Within PBEsol on rescaled r2SCAN geometries, argon trapped by the nickel vacancy in dinickel silicide [Pnma] (lowest-energy Ni site) (remark: not checked against measurements; the whole cell distorts with the interstitial, so it may depend much on the cell's size; the small cell strains the interstitial, raising its energy; includes the vacancy's move to another kind of site) is found to have a log10 of the vacancies per host atom needed to trap half of the Ar (100 °C) of -46.1, a log10 of the vacancies per host atom needed to trap half of the Ar (400 °C) of -25.6 and a log10 of the vacancies per host atom needed to trap half of the Ar (800 °C) of -16.1. Argon trapped by the carbon vacancy in tungsten monocarbide [P6̄m2] was studied in RPBE on rescaled r2SCAN geometries (remark: not checked against measurements; the small cell strains the interstitial, raising its energy), where its log10 of the vacancies per host atom needed to trap half of the Ar (100 °C) equals -97.8, its log10 of the vacancies per host atom needed to trap half of the Ar (400 °C) equals -54.0 and its log10 of the vacancies per host atom needed to trap half of the Ar (800 °C) equals -33.6.